Relaxed structures from a DFT study of the reaction CH3* → CH2* + H* (decomposition of an adsorbed fragment; the group's H moves to a surface Si atom that is two bonds from its site) at the two atoms of one dimer (Si-CH3 and Si-H) on otherwise clean Si0.5Ge0.5(001)-2×1, strained to the lattice of Si (−2.0%)

They can include metastable forms and reference structures, such as a clean host or a free molecule. Learned potentials proposed many of the starting structures, and made any amorphous part.

A slab (CGe55H36Si57), relaxed in r2SCAN+rVV10 with the first 64 atoms held:
149
Lattice="15.3748 0 0 0 15.3748 0 0 0 25" pbc="T T F"
H 1.922 0.803 6.033
H 5.766 0.766 6
H 9.609 0.803 6.033
H 13.453 0.766 6
H 1.922 3.04 6.033
H 9.609 3.04 6.033
H 5.766 3.078 6
H 13.453 3.078 6
H 1.922 4.647 6.033
H 5.766 4.647 6.033
H 9.609 4.61 6
H 13.453 4.61 6
H 1.922 6.884 6.033
H 5.766 6.884 6.033
H 9.609 6.922 6
H 13.453 6.922 6
H 1.922 8.453 6
H 5.766 8.453 6
H 9.609 8.453 6
H 13.453 8.491 6.033
H 13.453 10.728 6.033
H 1.922 10.765 6
H 5.766 10.765 6
H 9.609 10.765 6
H 1.922 12.335 6.033
H 5.766 12.335 6.033
H 9.609 12.297 6
H 13.453 12.335 6.033
H 1.922 14.571 6.033
H 5.766 14.571 6.033
H 9.609 14.609 6
H 13.453 14.571 6.033
Si 1.922 1.922 7.018
Ge 5.766 1.922 7.018
Si 9.609 1.922 7.018
Ge 13.453 1.922 7.018
Si 1.922 5.766 7.018
Si 5.766 5.766 7.018
Ge 9.609 5.766 7.018
Ge 13.453 5.766 7.018
Ge 1.922 9.609 7.018
Ge 5.766 9.609 7.018
Ge 9.609 9.609 7.018
Si 13.453 9.609 7.018
Si 1.922 13.453 7.018
Si 5.766 13.453 7.018
Ge 9.609 13.453 7.018
Si 13.453 13.453 7.018
Si 0 1.922 8.424
Ge 3.844 1.922 8.424
Si 7.687 1.922 8.424
Ge 11.531 1.922 8.424
Ge 0 5.766 8.424
Si 3.844 5.766 8.424
Ge 7.687 5.766 8.424
Ge 11.531 5.766 8.424
Ge 0 9.609 8.424
Si 3.844 9.609 8.424
Si 7.687 9.609 8.424
Si 11.531 9.609 8.424
Ge 0 13.453 8.424
Ge 3.844 13.453 8.424
Si 7.687 13.453 8.424
Si 11.531 13.453 8.424
Si 15.309 0.029 9.818
Ge 7.671 3.82 9.848
Si 3.899 3.874 9.803
Ge 3.82 7.678 9.804
Ge 7.66 7.711 9.834
Ge 11.572 7.697 9.819
Si 15.358 7.68 9.817
Si 0.005 11.537 9.811
Ge 3.874 11.514 9.821
Si 7.701 11.532 9.763
Si 11.589 11.55 9.75
Si 7.666 15.371 9.806
Ge 15.31 3.817 9.853
Si 11.567 3.857 9.86
Ge 11.514 15.333 9.885
Ge 3.841 15.368 9.887
Si 9.658 11.585 11.024
Si 1.843 0.029 11.147
Ge 1.968 3.812 11.142
Si 1.876 7.711 11.142
Si 9.625 7.667 11.11
Si 1.916 11.513 11.119
Ge 9.628 3.844 11.24
Si 9.526 15.318 11.219
Si 13.45 0.011 11.307
Si 13.417 3.839 11.333
Ge 5.721 7.664 11.309
Ge 13.496 7.69 11.307
Ge 5.823 11.562 11.268
Ge 13.482 11.558 11.258
Ge 5.759 3.855 11.351
Ge 5.799 15.348 11.353
Si 9.771 9.641 12.239
Si 1.911 1.895 12.525
Ge 1.901 5.783 12.536
Si 1.939 9.626 12.463
Ge 1.896 13.448 12.496
Si 9.507 13.363 12.542
Si 9.568 1.866 12.552
Ge 9.566 5.852 12.642
Si 13.416 1.923 12.706
Ge 5.721 9.621 12.706
Si 13.561 9.634 12.685
Si 13.492 13.481 12.711
Ge 5.713 1.914 12.832
Ge 13.443 5.755 12.825
Ge 5.782 5.791 12.872
Ge 5.822 13.414 12.879
Si 7.926 9.655 13.558
Ge 11.519 9.587 13.874
Ge 0.029 1.876 14.041
Si 0.136 9.551 13.989
Si 3.707 9.699 14.034
Ge 11.447 13.399 13.971
Si 3.673 1.993 14.086
Ge 11.442 2.068 14.087
Si 0.079 5.923 14.128
Si 3.736 13.273 14.077
Si 0.04 13.578 14.081
Ge 7.772 1.786 14.157
Ge 3.747 5.63 14.212
Ge 11.406 5.76 14.218
Si 7.829 13.342 14.257
Ge 7.731 6.036 14.384
Si 2.807 7.696 14.811
Si 0.958 11.575 14.777
Ge 10.491 0.013 14.932
Si 0.941 3.902 14.852
Ge 2.844 15.305 14.889
Ge 8.716 3.881 15.046
Si 8.42 11.167 15.236
Si 10.851 7.82 15.298
Si 8.493 8.253 15.3
Ge 10.831 11.44 15.254
Si 0.583 7.78 15.521
Si 8.225 15.264 15.64
Ge 0.465 0.008 15.693
Si 11.017 3.857 15.663
Ge 3.228 11.485 15.659
Ge 3.198 3.743 15.753
C 7.938 9.716 16.499
H 6.844 9.696 16.582
H 11.425 8.007 16.664
H 11.463 11.405 16.654
H 8.359 9.746 17.506

A slab (CGe55H38Si57), relaxed in r2SCAN+rVV10 with the first 64 atoms held:
151
Lattice="15.3748 0 0 0 15.3748 0 0 0 25" pbc="T T F"
H 1.922 0.803 6.033
H 5.766 0.766 6
H 9.609 0.803 6.033
H 13.453 0.766 6
H 1.922 3.04 6.033
H 9.609 3.04 6.033
H 5.766 3.078 6
H 13.453 3.078 6
H 1.922 4.647 6.033
H 5.766 4.647 6.033
H 9.609 4.61 6
H 13.453 4.61 6
H 1.922 6.884 6.033
H 5.766 6.884 6.033
H 9.609 6.921 6
H 13.453 6.921 6
H 1.922 8.453 6
H 5.766 8.453 6
H 9.609 8.453 6
H 13.453 8.491 6.033
H 13.453 10.728 6.033
H 1.922 10.765 6
H 5.766 10.765 6
H 9.609 10.765 6
H 1.922 12.335 6.033
H 5.766 12.335 6.033
H 9.609 12.297 6
H 13.453 12.335 6.033
H 1.922 14.571 6.033
H 5.766 14.571 6.033
H 9.609 14.609 6
H 13.453 14.571 6.033
Si 1.922 1.922 7.018
Ge 5.766 1.922 7.018
Si 9.609 1.922 7.018
Ge 13.453 1.922 7.018
Si 1.922 5.766 7.018
Si 5.766 5.766 7.018
Ge 9.609 5.766 7.018
Ge 13.453 5.766 7.018
Ge 1.922 9.609 7.018
Ge 5.766 9.609 7.018
Ge 9.609 9.609 7.018
Si 13.453 9.609 7.018
Si 1.922 13.453 7.018
Si 5.766 13.453 7.018
Ge 9.609 13.453 7.018
Si 13.453 13.453 7.018
Si 0 1.922 8.424
Ge 3.844 1.922 8.424
Si 7.687 1.922 8.424
Ge 11.531 1.922 8.424
Ge 0 5.766 8.424
Si 3.844 5.766 8.424
Ge 7.687 5.766 8.424
Ge 11.531 5.766 8.424
Ge 0 9.609 8.424
Si 3.844 9.609 8.424
Si 7.687 9.609 8.424
Si 11.531 9.609 8.424
Ge 0 13.453 8.424
Ge 3.844 13.453 8.424
Si 7.687 13.453 8.424
Si 11.531 13.453 8.424
Si 7.676 0.002 9.783
Si 15.322 0.027 9.811
Ge 7.675 3.819 9.836
Si 11.583 3.845 9.838
Ge 15.324 3.812 9.843
Si 3.884 3.866 9.782
Ge 3.835 7.688 9.823
Ge 7.665 7.712 9.848
Ge 11.549 7.72 9.842
Si 15.351 7.688 9.82
Ge 3.867 11.504 9.828
Si 7.709 11.525 9.777
Si 11.551 11.531 9.786
Si 15.356 11.536 9.818
Ge 11.56 15.343 9.858
Ge 3.83 15.373 9.872
Si 1.849 0.027 11.15
Ge 1.973 3.813 11.142
Si 1.873 7.715 11.142
Si 1.899 11.511 11.116
Si 9.623 11.512 11.118
Si 9.567 15.365 11.143
Ge 9.647 3.838 11.196
Si 9.606 7.719 11.171
Si 13.479 0 11.302
Ge 5.738 3.84 11.299
Si 13.435 3.812 11.304
Ge 5.742 7.691 11.348
Ge 13.487 7.718 11.316
Ge 5.829 11.518 11.27
Ge 13.459 11.558 11.282
Ge 5.798 15.368 11.301
Si 1.926 1.897 12.524
Si 9.633 1.876 12.513
Ge 1.92 5.786 12.536
Si 1.903 9.629 12.465
Si 9.647 9.61 12.502
Ge 1.901 13.444 12.494
Si 9.651 13.436 12.45
Ge 9.638 5.829 12.568
Si 13.431 1.91 12.691
Si 13.483 9.65 12.737
Si 13.469 13.488 12.731
Ge 5.712 1.91 12.793
Ge 5.76 5.746 12.811
Ge 13.501 5.733 12.75
Ge 5.751 9.637 12.808
Ge 5.765 13.431 12.78
Ge 11.452 1.842 14.048
Ge 0.038 1.864 14.035
Si 0.097 9.55 13.996
Si 7.826 9.616 14.023
Si 3.674 9.707 14.028
Ge 11.475 9.657 14.042
Si 7.826 13.43 14.023
Ge 11.438 13.47 14.039
Ge 7.79 1.916 14.086
Si 3.691 1.996 14.082
Ge 7.797 5.801 14.135
Ge 11.5 5.785 14.114
Si 0.092 5.91 14.114
Si 3.738 13.27 14.081
Si 0.039 13.571 14.07
Ge 3.765 5.629 14.214
Si 0.948 3.889 14.845
Si 2.805 7.693 14.802
Si 8.87 11.535 14.835
Si 0.942 11.567 14.78
Ge 2.858 15.309 14.883
Si 8.863 15.331 14.863
Si 10.935 3.805 15.293
Ge 8.508 3.838 15.394
Si 11.31 7.741 15.432
Si 0.579 7.766 15.509
Si 8.047 7.77 15.453
Ge 11.121 11.562 15.642
Ge 3.218 11.481 15.664
Ge 11.119 15.337 15.679
Ge 0.479 15.373 15.686
Ge 3.208 3.743 15.75
H 6.918 7.843 16.429
C 9.681 7.76 16.393
H 12.433 7.785 16.415
H 11.491 3.764 16.677
H 7.939 3.779 16.819
H 9.697 8.651 17.032
H 9.672 6.894 17.066

A slab (CGe55H36Si57), relaxed in r2SCAN+rVV10 with the first 64 atoms held:
149
Lattice="15.3748 0 0 0 15.3748 0 0 0 25" pbc="T T F"
H 1.922 0.803 6.033
H 5.766 0.766 6
H 9.609 0.803 6.033
H 13.453 0.766 6
H 1.922 3.04 6.033
H 9.609 3.04 6.033
H 5.766 3.078 6
H 13.453 3.078 6
H 1.922 4.647 6.033
H 5.766 4.647 6.033
H 9.609 4.61 6
H 13.453 4.61 6
H 1.922 6.884 6.033
H 5.766 6.884 6.033
H 9.609 6.921 6
H 13.453 6.921 6
H 1.922 8.453 6
H 5.766 8.453 6
H 9.609 8.453 6
H 13.453 8.491 6.033
H 13.453 10.728 6.033
H 1.922 10.765 6
H 5.766 10.765 6
H 9.609 10.765 6
H 1.922 12.335 6.033
H 5.766 12.335 6.033
H 9.609 12.297 6
H 13.453 12.335 6.033
H 1.922 14.571 6.033
H 5.766 14.571 6.033
H 9.609 14.609 6
H 13.453 14.571 6.033
Si 1.922 1.922 7.018
Ge 5.766 1.922 7.018
Si 9.609 1.922 7.018
Ge 13.453 1.922 7.018
Si 1.922 5.766 7.018
Si 5.766 5.766 7.018
Ge 9.609 5.766 7.018
Ge 13.453 5.766 7.018
Ge 1.922 9.609 7.018
Ge 5.766 9.609 7.018
Ge 9.609 9.609 7.018
Si 13.453 9.609 7.018
Si 1.922 13.453 7.018
Si 5.766 13.453 7.018
Ge 9.609 13.453 7.018
Si 13.453 13.453 7.018
Si 0 1.922 8.424
Ge 3.844 1.922 8.424
Si 7.687 1.922 8.424
Ge 11.531 1.922 8.424
Ge 0 5.766 8.424
Si 3.844 5.766 8.424
Ge 7.687 5.766 8.424
Ge 11.531 5.766 8.424
Ge 0 9.609 8.424
Si 3.844 9.609 8.424
Si 7.687 9.609 8.424
Si 11.531 9.609 8.424
Ge 0 13.453 8.424
Ge 3.844 13.453 8.424
Si 7.687 13.453 8.424
Si 11.531 13.453 8.424
Si 7.679 0.002 9.787
Si 15.32 0.026 9.813
Ge 7.671 3.822 9.843
Ge 15.322 3.81 9.841
Si 3.879 3.863 9.778
Ge 3.833 7.686 9.818
Ge 7.667 7.712 9.843
Ge 11.551 7.718 9.843
Si 15.353 7.687 9.816
Ge 3.864 11.505 9.822
Si 7.712 11.525 9.775
Si 11.559 11.53 9.782
Si 15.361 11.537 9.813
Ge 3.837 -0.001 9.878
Si 11.571 3.853 9.853
Ge 11.559 15.344 9.861
Si 1.849 0.026 11.149
Ge 1.97 3.807 11.139
Si 1.874 7.711 11.139
Si 1.901 11.512 11.114
Si 9.631 11.532 11.111
Si 9.569 0.008 11.151
Ge 9.628 3.835 11.233
Si 9.602 7.723 11.174
Ge 5.807 0.003 11.313
Si 13.478 0.003 11.306
Ge 5.724 3.814 11.295
Si 13.435 3.8 11.301
Ge 5.746 7.678 11.336
Ge 13.49 7.71 11.313
Ge 5.825 11.529 11.257
Ge 13.468 11.564 11.274
Si 9.652 13.446 12.449
Si 1.929 1.893 12.526
Ge 1.921 5.782 12.53
Si 1.907 9.627 12.457
Si 9.676 9.619 12.487
Ge 1.904 13.442 12.494
Si 9.626 1.873 12.559
Ge 9.657 5.864 12.622
Si 13.42 1.907 12.702
Ge 13.508 5.719 12.739
Si 13.505 9.651 12.716
Si 13.469 13.486 12.73
Ge 5.752 1.907 12.826
Ge 5.755 5.73 12.786
Ge 5.724 9.635 12.771
Ge 5.769 13.429 12.78
Ge 0.038 1.863 14.032
Si 0.107 9.55 13.989
Ge 11.509 9.65 14.028
Si 3.671 9.705 14.026
Si 7.795 9.668 13.983
Si 7.83 13.439 14.02
Ge 11.44 13.49 14.036
Ge 11.453 1.859 14.072
Si 3.703 1.992 14.075
Ge 11.535 5.721 14.142
Si 0.095 5.903 14.107
Si 3.741 13.271 14.079
Si 0.039 13.574 14.07
Ge 7.808 2.019 14.168
Ge 7.735 5.546 14.199
Ge 3.77 5.615 14.205
Si 8.824 0 14.845
Si 0.954 3.884 14.842
Si 2.815 7.683 14.792
Si 8.896 11.549 14.832
Si 0.947 11.571 14.775
Ge 2.863 15.312 14.882
Si 8.302 7.659 14.991
Si 10.846 3.785 15.337
Si 11.393 7.717 15.396
Si 0.588 7.762 15.499
Ge 11.147 11.553 15.62
Ge 0.483 0 15.685
Ge 3.216 3.734 15.747
Ge 3.222 11.481 15.663
Ge 11.083 15.338 15.674
Ge 8.386 3.782 15.843
C 9.672 7.724 16.235
H 12.43 7.803 16.467
H 11.57 3.76 16.646
H 9.612 8.645 16.825
H 9.615 6.859 16.906
